* indium zinc oxide (amorphous, 2 In per 1 Zn), O atom (bonded to 4 In; 3.92 Å from the defect) at an O vacancy holding one H (charge -1; as H on metal; the missing O was bonded to 2 In and 1 Zn; nearest metals In at 1.4 Å, In at 2.0 Å, Zn at 3.1 Å, Zn at 3.2 Å and In at 3.7 Å): LAK on r2SCAN geometries (remark: such values missed their lab check; a learned potential made the glass; metals trap two of the electrons, and in HSE06 such forms are almost never as stable as charge +1; includes a lasting rearrangement of the glass) NQCC C_Q for ¹⁷O 1.38 MHz
* heavily doped InSb (F-43m) with 6.25% substitution of Sb by C ([C] = 9.0×10²⁰ cm⁻³), ordered doping with neutral centers, lattice parameters constrained to undoped r2SCAN+rVV10 values, excluding spin-orbit coupling: LAK on r2SCAN geometries (remark: not checked against measurements) distance of EF below the VB edge (undoped host, equal number of holes, jellium countercharge) 0.303 eV
* Si30B8O72 model of borosilicate glass with four B for every 15 Si, one He atom, at one cell's bottleneck, in a ring of 6 Si, 2 B and 8 O atoms, centred 2.07 Å from the nearest atom of the undisturbed glass, closest contact He to O 2.26 Å: rev-vdW-DF2 on r2SCAN+rVV10 geometries (remark: not checked against measurements; the glass is a bond-switching model) permeation energy barrier ΔE_perm (top of the easiest pathway through the glass, with the free gas as zero) 0.30 eV, ETS − E_min for diffusion (TS: highest point of the easiest path through the glass, min: lowest-energy site) 0.36 eV
* amorphous SiO2 with 4.1 OH per nm², reaction (O)2Si(OEt)2* + H2O → (O)2Si(OH)(OEt)* + EtOH (co-reactant's ligand exchange; following O-H* + Si(OEt)4 → O-Si(OEt)3* + EtOH and then O-H* + O-Si(OEt)3* → (O)2Si(OEt)2* + EtOH; the grafted Si is bonded to two O of the surface), 1.45 nm² cell: r2SCAN+rVV10 (remark: one patch of a glass that a learned potential made) outward dipole moment change Δμ per cell after the reaction step, relative to the surface before it, excluding any gas-phase product -0.36 e Å
* formation of Zr(N(CH3)2)3(SiH3) and HN(CH3)2 from Zr(N(CH3)2)4 and SiH4 in the gas phase: PW6B95-D3(BJ)//ωB97X-D3(BJ) (remark: not checked against measurements) ΔH of reaction at 298 K 73.3 kJ/mol
* indium zinc oxide (amorphous, 1 In per 1 Zn), O atom (bonded to 3 In; 3.60 Å from the defect) at an O vacancy (charge 0; the missing O was bonded to 3 In and 1 Zn; nearest metals Zn at 1.6 Å, In at 2.0 Å, In at 2.0 Å, In at 2.9 Å and In at 3.1 Å): HSE06 on r2SCAN geometries (remark: such values missed their lab check; a learned potential made the glass) NQCC C_Q for ¹⁷O 4.76 MHz
* V_O near the interface of HfO2/SiO2 on Si0.75Ge0.25(001) pseudomorphically strained to Si, 2.6 Å into the amorphous SiO2 from interface 1, the upper (001) face of Si0.75Ge0.25 against SiO2, total charge 0, reaction: among the atoms of Si-Si + a free H atom, a step that breaks Si-H and forms Si-Si and Si-H: LC-ωPBE (remark: one path at one site in one model; the start was held apart, and is no minimum; not checked against measurements) reactant-state energy relative to the neutral site and a H atom in vacuum -0.27 eV
* AlH(CH3)2* dissociation into Al(CH3)2* and H* on Al-terminated Al3Ta(110) with 8.6 preadsorbed Cl atoms per nm², 1.4 nm² surface supercell: harmonic transition-state theory on optB88-vdW//rev-vdW-DF2 (remark: the same calculation in rev-vdW-DF2 missed its lab check on clean surfaces' barriers; the layer has a lower arrangement that the search missed; the surface itself rearranges; counts from the reactant's rearranged layer; may include a further rebuilding of the surface; the barrier may be too low, as DFT didn't follow the whole path) base-10 logarithm of the reaction probability per incident gas molecule at 300 °C, if not blocked by the layer 0.0